Within r²SCAN+rVV10, MgCdSi₂As₄ [I4̄] is found to have a shear modulus μ of 33 GPa and a Young's modulus (Y) of 85 GPa.
MgSc₂HfTe₆ [P3̄1m] was studied in r²SCANh, where its magnetic moment equals 0.0 μ_B/atom.